First-principles data

[DD-PBE0 on r2SCAN geometries] Co atom dissolved interstitially in amorphous MgAl₂O₄, total cell charge 0, mean over cells of the lowest-energy site (remark: not checked against measurements; a learned potential made the glass): solution energy relative to a free Co atom = -0.30 eV
[DFT-r2SCAN] amorphous gallium zinc oxide with an atomic Ga:Zn ratio of 5:1, O atom (of a hydroxyl; neighbours Ga at 2.08 Å (which has 6 O), Zn at 2.08 Å (3 O), Ga at 2.18 Å (5 O); H at 0.997 Å; 1.0 Å from the defect) at interstitial H (charge -1; as a hydroxyl; nearest metals Zn at 2.2 Å, Ga at 2.6 Å, Ga at 2.7 Å, Ga at 2.8 Å and Ga at 2.9 Å) (remark: not checked against measurements; a learned potential made the glass; metals trap two of the electrons; includes a lasting rearrangement of the glass; without the cell's charged background, about 0.2 eV higher per unit of positive charge; with the core hole its sign may differ): O 1s BE shift (initial state only) vs. mean O BE of the defect-free film = 0.16 eV, initial-state O 1s core-level binding energy shift relative to the same atom in the defect-free structure = 0.48 eV
[r2SCAN+rVV10 on rescaled rev-vdW-DF2 geometries] Sc in place of one Cu atom 2.1 Å below the Cu(111) surface (remark: the same calculation in rev-vdW-DF2 missed its lab check on pure metals): substitution energy of Sc for Cu relative to bulk Sc and bulk Cu = -0.13 eV, segregation energy ΔE_seg referenced to a like site 4.1 Å beneath the surface (negative values favour this site) = -0.13 eV
[HSE06 ΔSCF] amorphous HfO2 on amorphous InGa3Zn2O8, O atom (bonded to 2 Ga at 1.84 to 1.93 Å and 1 Hf at 2.14 Å; 3.2 Å from the defect's centre; 0.6 Å into the amorphous InGa3Zn2O8 from the interface) at a Ga vacancy with added H (charge -2; 3.0 Å into the amorphous InGa3Zn2O8 from the interface) in a stack (remark: atoms' shifts narrowly missed their lab check; one small model of the interface; includes a wider rearrangement of the stack; an unsure alignment): O 1s binding energy shift relative to the average inside the defect-free amorphous InGa₃Zn₂O₈ = -0.40 eV
[PBEsol on r2SCAN geometries] TiAlN2 (I41/amd), Pd migration by the vacancy mechanism, an ordered alloy, on N's site, paired with a vacancy of N (remark: the same calculation in r2SCAN missed its lab check; diffusion in real samples may be far faster): Q with thermal equilibrium vacancies (relative to N₂) = 6.42 eV
[LAK on r2SCAN geometries] V-substituted SiGe (F-43m, 3.12% V occupancy on the Si site, 7.3×10²⁰ cm⁻³), neutral dopants arranged periodically in an ordered alloy, fixed undoped r2SCAN cell, without spin-orbit interaction (remark: not checked against measurements): EF depth below EV (undoped host in the RBA, same hole density p) = 0.289 eV, density of states at EF with the host bands unperturbed and EF shifted to give the same hole concentration = 4.1e+21 per eV per cm³
[DFT-HSE06] baddeleyite-type hafnium oxide, technetium dopant on a hafnium site, charge 0, spin 3/2, about C1 symmetry, nucleus: Hf with 7 O at 2.04 to 2.22 Å, 3.17 Å from the atom with the most spin: spin density integrated over the atom's Voronoi cell = 0.002 electrons, PAW-sphere s spin population of the atom = 0.001 electrons, PAW-sphere p spin population of the atom = 0.001 electrons, d-orbital spin population in the atom's PAW sphere = 0.001 electrons
[LAK ΔSCF on r2SCAN geometries] amorphous In-Zn oxide (In:Zn = 1:2), In atom (neighbours O at 2.08, 2.13, 2.18, 2.19, 2.25 and 2.31 Å; nearest metal Zn at 3.04 Å), defect-free, quenched sample 6 (remark: not checked against measurements; a learned potential made the glass): ΔEB(In 3d) with respect to the pristine-film In average = -0.29 eV
[DFT-r2SCAN] monoclinic zirconium(IV) oxide, Ge_Zr–Si_Zr complex, charge -2, C1 symmetry, local vibrational mode: the highest of 3 (remark: the structure may be metastable in r2SCAN): fraction of the mode's kinetic energy localized on the defect's Si atom = 0.39, normalized kinetic energy distribution (KED) weight in the mode for a neighboring O atom 1.64 Å away from the defect's Si = 0.26, normalized kinetic energy distribution (KED) weight in the mode for a neighboring O atom 1.63 Å away from the defect's Si = 0.21, normalized kinetic energy distribution (KED) weight in the mode for a neighboring O atom 1.65 Å away from the defect's Si = 0.07
[DFT-HSE06] wurtzite ZnS with Mg on 41.7% of the cation sites, stress-free, one quasi-random Zn28Mg20S48 cell (remark: not checked against measurements): piezoelectrically stiffened longitudinal sound velocity along the c axis = 6.10 km s⁻¹
[DFT-r2SCAN] 4H-carborundum (P6₃mc, hexagonal), Ti_Si–V_C complex, 4H polytype, charge +2, on the C site with 4 Si at 1.88 to 1.90 Å and the Si site with 4 C at 1.88 to 1.89 Å, atom: Si with 3 C at 1.84 to 1.86 Å, 2.0 Å from the defect (remark: the vacancy's electrons may be shared out unevenly): ground-state Bader charge of Si = 2.14 e, change in Si Bader charge relative to the perfect crystal = -0.59 e
[r2SCAN ΔSCF on r2SCAN+rVV10 geometries] bare cubic TaN(100), distorted, C atom (bonded to 3 H and N; one of 6 alike) of intact adsorbed SiH(NMe2)3, coverage 0.65 per nm² (remark: not checked against measurements; the thin slab distorts; the surface is metastable, as it has a lower form; the slab is probably too thin, so it may be 0.4 eV off; the hole is probably overscreened in this small cell; a charge-transfer final state, so the main line may lie higher): EB(C 1s) + Φ(adsorbate-free surface) − EB(C 1s, C bonded to 3 H and N in gas-phase SiH(NMe2)3) = -0.68 eV, final-state (screening) part of the C 1s shift (relative to C bonded to 3 H and N in gaseous SiH(NMe2)3, after adding the adsorbate-free surface's work function) = -1.41 eV
[HSE06-D3(BJ)//r2SCAN+rVV10] HfF₄ (amorphous), ligand transfer F* + SiHCl(CH3)2 → H* + SiFCl(CH3)2, which hands H to a top Hf atom (originally bonded to 6 F), 1.39 nm² slab cell (remark: not checked against measurements; one site of one small amorphous model): initial-state adsorption energy E_ads (negative values indicate binding) = -0.84 eV, ΔE (separated reactants → separated products) = 0.86 eV, energy of the adsorbed products relative to the separated reactants, before desorption = 0.11 eV, energy change on desorption of the gaseous product = 0.75 eV
[optB88-vdW//rev-vdW-DF2] W(CO)4 adsorbed on W(110) (remark: the same calculation in rev-vdW-DF2 missed its lab check; a ligand is bound by another atom than usual): formation energy w.r.t. W(s) + CH₄(g) + H₂O(g) + H₂(g) = 3.30 eV
[RPBE//rev-vdW-DF2] reaction Mo(N(CH3)2)4* → Mo(CH3NCH2)(N(CH3)2)3* + H* on Si-terminated tetragonal MoSi2(112) precovered with 6.1 Cl per nm², slab cell with a surface area of 1.65 nm² (remark: the surface itself rearranges; the layer rearranges into a higher form than its reference, and a lower one may exist; the search may have missed a lower arrangement of the layer; may include a further rebuilding of the surface; it binds differently on the clean surface): transition-state energy relative to that on the clean surface, both referenced to the gas phase = 3.08 eV
[DFT-r2SCAN] amorphous gallium zinc oxide with an atomic Ga:Zn ratio of 1:1, O atom (bonded to 2 Ga and 1 Zn; to 2 Ga and 2 Zn without the defect; 1.68 Å from the defect) at an O vacancy holding one H (charge -1; as H on metal; the missing O was bonded to 1 Ga and 2 Zn; nearest metals Zn at 1.5 Å, Zn at 2.1 Å, Ga at 2.7 Å, Ga at 2.9 Å and Ga at 3.4 Å) (remark: such values missed their lab check; a learned potential made the glass; metals trap two of the electrons): ¹⁷O quadrupole coupling constant (C_Q) = 4.70 MHz, ηQ = 0.36
[HSE06 on r2SCAN geometries] amorphous 1:3:2 indium-gallium-zinc oxide, O atom (bonded to 1 In, 1 Ga and 1 Zn; 3.14 Å from the defect) at an O vacancy (charge 0; the missing O was bonded to 2 In and 1 Ga; nearest metals In at 1.3 Å, In at 1.8 Å, Ga at 2.9 Å, Zn at 3.3 Å and Zn at 3.5 Å) (remark: such values missed their lab check; a learned potential made the glass): ¹⁷O quadrupole coupling constant (C_Q) = -4.67 MHz
[ωB97X-D3(BJ)] metathesis reaction Al(CH₃)₂Cl + BCl₃ → Al(CH₃)Cl₂ + BCl₂CH₃ in the gas phase: newly formed Al–Cl bond distance in product 1 = 2.09 Å, BO_Mayer(Al–Cl) of the new bond in product 1 = 1.21, Hirshfeld stockholder charge on the first product's aluminum atom = 0.56 e, interatomic distance R(B-C) of the newly created bond in the second product = 1.56 Å, Mayer bond order (MBO) of the newly formed B–C bond in the second product = 1.21, partial atomic charge of boron in the second product (Hirshfeld method) = 0.18 e
[r2SCAN + T-matrix and Boltzmann transport] IGZO (R3m, rhombohedral), point defect Sr_In, ordered model, q = -1, n_def = 1×10²⁰ cm⁻³, without phonon-carrier scattering (remark: this method missed its lab check on dopants that give free carriers; the real, disordered material conducts heat much less well): mean phonon-defect scattering rate at 0.5 THz (mass perturbation only) = 0.00089 ns⁻¹, mean phonon-defect scattering rate at 1 THz (mass perturbation only) = 0.014 ns⁻¹, mean phonon-defect scattering rate at 1.5 THz (mass perturbation only) = 0.076 ns⁻¹, mean phonon-defect scattering rate at 2 THz (mass perturbation only) = 0.20 ns⁻¹, mean phonon-defect scattering rate at 3 THz (mass perturbation only) = 12 ns⁻¹, mean phonon-defect scattering rate at 4 THz (mass perturbation only) = 5.1 ns⁻¹
[HSE06 on r2SCAN+rVV10 geometries] α-In₂Se₃-type monolayer GaInS₃ (S-Ga-S-In-S, bottom to top), reversed polarity (4-fold metal at top), cell clamped to the polar one (4-fold metal at bottom) (remark: not checked against measurements): calculated band gap = 2.52 eV
[DFT-HSE06] w-aluminium nitride, Si_Al–Zn_Al complex, minimum-energy configuration at every charge state (remark: not checked against measurements): (0/+1) CTL above the VBM = 0.44 eV, pressure coefficient of ε(+1/0) − EV = -2 meV/GPa, pressure coefficient of the (+1/0) transition level relative to the conduction band, as depth below the CBM = 46 meV/GPa
[r2SCAN with HSE06 band edges] gallium aluminum arsenide Ga₇AlAs₈ (F-43m, cubic), point defect Znᵢ, alloy with an ordered atomic arrangement (remark: a further charge may be stable; a lower state may be missing): max. stable charge state q = 2 e, lowest stable net charge = 0.00 e
[transition-state theory on RPBE with r2SCAN+rVV10's prefactor] single Hf adatom at a square-microfacet (A-type) step on the Re(0001) surface (remark: the same calculation in r2SCAN+rVV10 missed its lab check on barriers): Γ_edge per path for hops along the step foot at 25 °C = 2.5e+08 s⁻¹, Γ_edge per path for hops along the step foot at 100 °C = 1.5e+09 s⁻¹, Γ_edge per path for hops along the step foot at 250 °C = 1.1e+10 s⁻¹, Γ_edge per path for hops along the step foot at 400 °C = 3.4e+10 s⁻¹
[DFT-r2SCAN] W diffusion along the Σ7(321)[-111] STGB in fcc Ir (remark: this method missed its lab check): Q along [-111] (formation + migration) = 2.96 eV, Q along [1-45] (formation + migration) = 2.96 eV, activation energy in the easiest direction minus the bulk value = -1.91 eV, effective boundary activation energy with segregation, Qgb + E_seg, minus the bulk activation energy (lowest-Q direction) = -1.91 eV
[rev-vdW-DF2] cyclo[CH2CH2CHCHCH] adsorbed on Al-terminated Ni2Al3(10-11) (remark: this method missed its lab check): formation energy w.r.t. CH₄(g) + H₂(g) = 3.57 eV
[DD-RSH-CAM] α-trisilicon tetranitride (P31c, trigonal), point defect Ce_Si, at the 6c position, 4 × N at ⟨d⟩ = 1.74 Å (remark: less sure for a partly filled d or f shell; the carriers may be the host's own; a charge may not be stable; not checked against measurements): (0/+2) CTL above the VBM = 1.48 eV, (0/+2) CTL below the CBM = 5.78 eV
[harmonic transition-state theory on rev-vdW-DF2] reaction Mo(NH2)Cp2* + H* → Mo(NH2)(Cp)* + CpH* on Mo/N-terminated β-Mo2N(001) (remark: this method missed its lab check on barriers; only an estimate, as no saddle converged): log10 of the site-normalized backward rate constant in s⁻¹ at unit coverages, 300 °C = -11.2
[r2SCAN ΔSCF on r2SCAN+rVV10 geometries] zinc-blende ZnS(110) with 1 H₂S per top Zn (⅓ dissociated into SH and H), C atom (in C2H6S; bonded to 2 H, C and S) of reacted EtSH (bonded to the surface, from which H2S came loose), adsorption density 0.82 nm⁻² (remark: not checked against measurements; the surface is metastable, as it has a lower form; other products may be lower): C 1s binding energy shift referenced to C bonded to 2 H, C and S in gaseous ethanethiol = -1.12 eV, initial-state part of the C 1s shift (relative to C bonded to 2 H, C and S in gaseous EtSH) = 0.46 eV, final-state (screening) part of the C 1s shift (relative to C bonded to 2 H, C and S in gaseous EtSH) = -1.58 eV
[r2SCAN + T-matrix and Boltzmann transport] wurtzite gallium mononitride (P6₃mc, hexagonal), point defect Feᵢ, 300 K, defect conc. 1E20/cm3, q = +2, 4 unpaired e⁻, relaxation-time approx., excl. free-carrier scattering (remark: this method missed its lab check on dopants that give free carriers; the defect's scattering is probably a little low; leaves out scattering by the defect's spin or reorientation): phonon frequency f_50 at 50% of the accumulated κph = 1.7 THz, cutoff phonon mean free path for 50% accumulation of κ_lat = 1100 nm
[PBE0-D3(BJ)//ωB97X-D3(BJ)] gas-phase dissociative electron attachment e⁻ + SeMe(NiPr2) → SeMe⁻ + NiPr2 (remark: not checked against measurements): thermochemical reaction threshold ΔE(0 K) = 0.27 eV
[DFT-HSE06] rutile titanium(IV) oxide, point defect Ni_Ti, charge +2, spin 1, about Cs symmetry, nucleus: O with 1 Ni at 1.87 Å and 2 Ti at 1.92 to 2.09 Å, 2.62 Å from the atom with the most spin (remark: a lower, rearranged state exists; the ground state is unsure): a_iso(¹⁷O) = -5.78 MHz, ¹⁷O dipolar hyperfine coupling T (A∥ = a_iso + 2T) = -2.39 MHz, electric quadrupole interaction constant eQV_zz/h of O-17 = -7.77 MHz, quadrupolar asymmetry parameter ηQ = 0.32, spin density integrated over the atom's Voronoi cell = 0.044 electrons, PAW-sphere s spin population of the atom = 0.002 electrons
[RPBE ΔSCF on r2SCAN+rVV10 geometries] NiSi(010) (clean surface, Pnma indexing, b = shortest axis), N atom (bonded to 2 C and Si, and to Si of the surface) of intact adsorbed SiH2(NEt2)2, adsorption density 0.44 nm⁻² (remark: not checked against measurements; the thin slab distorts; the surface is metastable, as it has a lower form): core-level N 1s binding-energy shift (relative to N bonded to 2 C and Si in gaseous SiH2(NEt2)2, after adding the adsorbate-free surface's work function) = 0.69 eV